First-principles data

DFT-r2SCAN predicts that an O atom (bonded to 4 In; 2.66 Å from the defect) (the higher in shift of 2 such) at an O vacancy holding one H (charge -1; as H on metal; the missing O was bonded to 4 In; nearest metals In at 1.7 Å, In at 1.9 Å, In at 2.2 Å, In at 3.1 Å and In at 3.7 Å) in amorphous oxide with a metal composition of In:Ga:Zn = 10:1:1 (remark: not checked against measurements; a learned potential made the glass; it may ionize in a larger cell; metals trap two of the electrons, and in HSE06 such forms are almost never as stable as charge +1; without the cell's charged background, about 0.2 eV higher per unit of positive charge; with the core hole its sign may differ) has a ΔE_B(O 1s, initial state) with respect to the pristine-film O average of 0.34 eV and a change in the atom's initial-state O 1s binding energy on introducing the defect of -0.18 eV. DFT-r2SCAN predicts that an O atom (neighbours Ga at 1.84 Å (which has 4 O), Zn at 2.05 Å (4 O), Zn at 2.14 Å (4 O), Zn at 2.21 Å (5 O)) in low-density a-InGaZnO4 (ρ = 5.53 g/cm³) (quenched, defect-free, sample ID 5) (remark: not checked against measurements; a learned potential made the glass) has a ΔE_B(O 1s, initial state) with respect to the pristine-film O average of 0.14 eV. DFT-r2SCAN gives an O atom (bonded to 3 In and 1 Ga; 3.85 Å from the defect) at an O vacancy holding two H (charge +2; as one H on metal and a hydroxyl; the missing O was bonded to 2 In and 2 Ga; nearest metals Ga at 1.8 Å, Ga at 2.2 Å, In at 2.4 Å, In at 2.5 Å and Zn at 3.5 Å) in amorphous In-Ga-Zn oxide (In:Ga:Zn = 4:2:3) (remark: not checked against measurements; a learned potential made the glass; without the cell's charged background, about 0.2 eV higher per unit of positive charge; with the core hole its sign may differ) a ΔE_B(O 1s, initial state) with respect to the pristine-film O average of 0.49 eV and a change in the atom's initial-state O 1s binding energy on introducing the defect of 0.00 eV. DFT-r2SCAN predicts that an O atom (bonded to 2 In and 1 Ga; 2.90 Å from the defect) at an O vacancy holding one H (charge +1; as H on metal; the missing O was bonded to 1 In and 2 Ga; nearest metals In at 1.9 Å, Ga at 2.4 Å, Ga at 2.7 Å, Zn at 3.2 Å and Zn at 3.3 Å) in amorphous oxide with a metal composition of In:Ga:Zn = 2:1:1 (remark: not checked against measurements; a learned potential made the glass; without the cell's charged background, about 0.2 eV higher per unit of positive charge; with the core hole its sign may differ) has a ΔE_B(O 1s, initial state) with respect to the pristine-film O average of -0.15 eV and a change in the atom's initial-state O 1s binding energy on introducing the defect of 0.10 eV. DFT-r2SCAN gives an O atom (bonded to 2 In and 2 Zn; 3.15 Å from the defect) at interstitial H (charge +1; as a hydroxyl; nearest metals Zn at 2.3 Å, In at 2.7 Å, Zn at 2.7 Å, Zn at 2.8 Å and In at 2.8 Å) in amorphous In-Zn-O with In:Zn = 1:3 (remark: not checked against measurements; a learned potential made the glass; without the cell's charged background, about 0.2 eV higher per unit of positive charge; with the core hole its sign may differ) a ΔE_B(O 1s, initial state) with respect to the pristine-film O average of 0.37 eV and a change in the atom's initial-state O 1s binding energy on introducing the defect of 0.20 eV. DFT-r2SCAN gives an O atom (bonded to 2 In and 1 Ga; 3.21 Å from the defect) at an O vacancy (charge 0; the missing O was bonded to 2 In, 1 Ga and 1 Zn; nearest metals In at 1.4 Å, Ga at 1.7 Å, Zn at 2.5 Å, In at 2.5 Å and In at 3.7 Å) in amorphous oxide with a metal composition of In:Ga:Zn = 3:1:1 (remark: not checked against measurements; a learned potential made the glass; with the core hole its sign may differ) a ΔE_B(O 1s, initial state) with respect to the pristine-film O average of -0.02 eV and a change in the atom's initial-state O 1s binding energy on introducing the defect of -0.29 eV. DFT-r2SCAN gives an O atom (bonded to 4 In; 3.58 Å from the defect) at interstitial H (charge -1; as a hydroxyl; nearest metals In at 2.4 Å, In at 2.5 Å, In at 2.6 Å, In at 2.8 Å and In at 3.1 Å) in In2O3 in the amorphous state (remark: not checked against measurements; a learned potential made the glass; the structure isn't a minimum in HSE06; metals trap two of the electrons, and in HSE06 such forms are almost never as stable as charge +1; includes a lasting rearrangement of the glass; without the cell's charged background, about 0.2 eV higher per unit of positive charge; with the core hole its sign may differ) a ΔE_B(O 1s, initial state) with respect to the pristine-film O average of 0.51 eV and a change in the atom's initial-state O 1s binding energy on introducing the defect of 0.30 eV. DFT-r2SCAN predicts that an O atom (neighbours Ga at 1.89 Å (which has 4 O), Ga at 1.91 Å (5 O), Zn at 2.14 Å (4 O), In at 2.29 Å (6 O)) in amorphous oxide with a metal composition of In:Ga:Zn = 1:2:1 (quenched, defect-free, sample ID 3) (remark: not checked against measurements; a learned potential made the glass) has a ΔE_B(O 1s, initial state) with respect to the pristine-film O average of 0.61 eV. DFT-r2SCAN predicts that an O atom (bonded to 3 In and 1 Ga; 2.75 Å from the defect) at an O vacancy holding two H (charge 0; as two H on metals; the missing O was bonded to 2 In, 1 Ga and 1 Zn; nearest metals In at 2.1 Å, In at 2.1 Å, Ga at 2.3 Å, Zn at 2.8 Å and Ga at 3.3 Å) in amorphous oxide with a metal composition of In:Ga:Zn = 3:1:2 (remark: not checked against measurements; a learned potential made the glass; includes a lasting rearrangement of the glass; with the core hole its sign may differ) has a ΔE_B(O 1s, initial state) with respect to the pristine-film O average of 0.16 eV and a change in the atom's initial-state O 1s binding energy on introducing the defect of -0.08 eV. DFT-r2SCAN gives an O atom (bonded to 2 Ga and 1 Zn; 3.40 Å from the defect) at an O vacancy holding two H (charge 0; as two H on metals; the missing O was bonded to 3 Ga; nearest metals Ga at 1.9 Å, Ga at 2.0 Å, Ga at 2.4 Å, Ga at 3.3 Å and Ga at 3.4 Å) in amorphous Ga-Zn-O with Ga:Zn = 2:1 (remark: not checked against measurements; a learned potential made the glass; with the core hole its sign may differ) a ΔE_B(O 1s, initial state) with respect to the pristine-film O average of 0.23 eV and a change in the atom's initial-state O 1s binding energy on introducing the defect of -0.03 eV. DFT-r2SCAN gives an O atom (bonded to 2 In and 2 Zn; 3.01 Å from the defect) at an O vacancy holding one H (charge -1; as H on metal; the missing O was bonded to 1 In, 1 Ga and 1 Zn; nearest metals Ga at 1.8 Å, Zn at 2.0 Å, In at 2.5 Å, Zn at 3.0 Å and Zn at 3.3 Å) in amorphous oxide with a metal composition of In:Ga:Zn = 2:1:2 (remark: not checked against measurements; a learned potential made the glass; it may ionize in a larger cell; metals trap two of the electrons, and in HSE06 such forms are almost never as stable as charge +1; includes a lasting rearrangement of the glass; without the cell's charged background, about 0.2 eV higher per unit of positive charge; with the core hole its sign may differ) a ΔE_B(O 1s, initial state) with respect to the pristine-film O average of 0.41 eV and a change in the atom's initial-state O 1s binding energy on introducing the defect of 0.11 eV. DFT-r2SCAN predicts that an O atom (bonded to 3 Ga; 3.72 Å from the defect) at an O vacancy holding two H (charge +2; as one H on metal and a hydroxyl; the missing O was bonded to 2 Ga and 1 Zn; nearest metals Ga at 1.7 Å, Zn at 1.9 Å, Ga at 2.5 Å, Ga at 3.1 Å and In at 3.5 Å) in amorphous oxide with a metal composition of In:Ga:Zn = 1:3:2 (remark: not checked against measurements; a learned potential made the glass; without the cell's charged background, about 0.2 eV higher per unit of positive charge; with the core hole its sign may differ) has a ΔE_B(O 1s, initial state) with respect to the pristine-film O average of 0.49 eV and a change in the atom's initial-state O 1s binding energy on introducing the defect of 0.00 eV. DFT-r2SCAN predicts that an O atom (bonded to 1 In, 1 Ga and 2 Zn; 3.44 Å from the defect) at an O vacancy holding two H (charge 0; as two H on metals; the missing O was bonded to 3 In and 1 Zn; nearest metals In at 2.1 Å, Zn at 2.3 Å, In at 2.5 Å, In at 2.6 Å and Zn at 3.4 Å) in amorphous oxide with a metal composition of In:Ga:Zn = 1:1:2 (remark: not checked against measurements; a learned potential made the glass; includes a lasting rearrangement of the glass; with the core hole its sign may differ) has a ΔE_B(O 1s, initial state) with respect to the pristine-film O average of 0.43 eV and a change in the atom's initial-state O 1s binding energy on introducing the defect of -0.20 eV. DFT-r2SCAN gives an O atom (bonded to 3 In and 1 Zn; to 2 In and 1 Zn without the defect; 3.20 Å from the defect) at interstitial H (charge +1; as a hydroxyl; nearest metals In at 2.5 Å, In at 2.7 Å, In at 2.7 Å, Zn at 2.8 Å and Zn at 2.9 Å) in amorphous In-Zn-O with In:Zn = 1:1 (remark: not checked against measurements; a learned potential made the glass; includes a lasting rearrangement of the glass; without the cell's charged background, about 0.2 eV higher per unit of positive charge; with the core hole its sign may differ) a ΔE_B(O 1s, initial state) with respect to the pristine-film O average of 0.23 eV and a change in the atom's initial-state O 1s binding energy on introducing the defect of 0.08 eV. DFT-r2SCAN predicts that an O atom (bonded to 1 In and 2 Ga; 2.94 Å from the defect) at an O vacancy holding one H (charge +1; as H on metal; the missing O was bonded to 3 Ga; nearest metals Ga at 1.8 Å, Ga at 2.0 Å, Ga at 2.1 Å, Ga at 2.8 Å and Ga at 3.4 Å) in amorphous oxide with a metal composition of In:Ga:Zn = 1:4:1 (remark: not checked against measurements; a learned potential made the glass; without the cell's charged background, about 0.2 eV higher per unit of positive charge; with the core hole its sign may differ) has a ΔE_B(O 1s, initial state) with respect to the pristine-film O average of 0.11 eV and a change in the atom's initial-state O 1s binding energy on introducing the defect of 0.19 eV. DFT-r2SCAN predicts that an O atom (bonded to 1 Ga and 3 Zn; 1.67 Å from the defect) at an O vacancy holding two H (charge +2; as one H on metal and a hydroxyl; the missing O was bonded to 1 Ga and 3 Zn; nearest metals Ga at 1.7 Å, Zn at 2.0 Å, Zn at 2.1 Å, Zn at 2.4 Å and Ga at 3.3 Å) in amorphous oxide with a metal composition of In:Ga:Zn = 1:3:6 (remark: not checked against measurements; a learned potential made the glass; includes a lasting rearrangement of the glass; without the cell's charged background, about 0.2 eV higher per unit of positive charge; with the core hole its sign may differ) has a ΔE_B(O 1s, initial state) with respect to the pristine-film O average of 1.26 eV and a change in the atom's initial-state O 1s binding energy on introducing the defect of 1.17 eV. DFT-r2SCAN predicts that an O atom (bonded to 4 In; 3.01 Å from the defect) at an O vacancy holding one H (charge +1; as H on metal; the missing O was bonded to 3 In and 1 Ga; nearest metals In at 2.1 Å, Ga at 2.2 Å, In at 2.3 Å, In at 2.7 Å and Zn at 3.0 Å) in amorphous In-Ga-Zn oxide (In:Ga:Zn = 4:1:1) (remark: not checked against measurements; a learned potential made the glass; without the cell's charged background, about 0.2 eV higher per unit of positive charge; with the core hole its sign may differ) has a ΔE_B(O 1s, initial state) with respect to the pristine-film O average of 0.71 eV and a change in the atom's initial-state O 1s binding energy on introducing the defect of 0.09 eV. DFT-r2SCAN predicts that an O atom (bonded to 2 In and 2 Zn; 2.99 Å from the defect) at an O vacancy (charge +2; the missing O was bonded to 2 In and 2 Zn; nearest metals Zn at 2.3 Å, In at 2.6 Å, Zn at 2.8 Å, In at 2.8 Å and Ga at 3.1 Å) in amorphous oxide with a metal composition of In:Ga:Zn = 5:1:3 (remark: not checked against measurements; a learned potential made the glass; includes a lasting rearrangement of the glass; without the cell's charged background, about 0.2 eV higher per unit of positive charge; with the core hole its sign may differ) has a ΔE_B(O 1s, initial state) with respect to the pristine-film O average of 0.57 eV and a change in the atom's initial-state O 1s binding energy on introducing the defect of 0.21 eV. DFT-r2SCAN predicts that an O atom (bonded to 1 Ga and 3 Zn; 3.87 Å from the defect) at an O vacancy (charge +2; the missing O was bonded to 1 In, 1 Ga and 2 Zn; nearest metals Zn at 2.0 Å, Ga at 2.1 Å, In at 2.3 Å, Zn at 2.8 Å and Zn at 3.0 Å) in amorphous oxide with a metal composition of In:Ga:Zn = 5:1:6 (remark: not checked against measurements; a learned potential made the glass; without the cell's charged background, about 0.2 eV higher per unit of positive charge; with the core hole its sign may differ) has a ΔE_B(O 1s, initial state) with respect to the pristine-film O average of 0.43 eV and a change in the atom's initial-state O 1s binding energy on introducing the defect of 0.15 eV. DFT-r2SCAN predicts that an O atom (bonded to 3 In; 2.36 Å from the defect) at interstitial H (charge -1; as a hydroxyl; nearest metals In at 2.6 Å, In at 2.6 Å, In at 2.8 Å, Zn at 3.1 Å and In at 3.2 Å) in amorphous oxide with a metal composition of In:Ga:Zn = 2:2:1 (remark: not checked against measurements; a learned potential made the glass; metals trap two of the electrons, and in HSE06 such forms are almost never as stable as charge +1; includes a lasting rearrangement of the glass; without the cell's charged background, about 0.2 eV higher per unit of positive charge; with the core hole its sign may differ) has a ΔE_B(O 1s, initial state) with respect to the pristine-film O average of -0.60 eV and a change in the atom's initial-state O 1s binding energy on introducing the defect of -0.37 eV.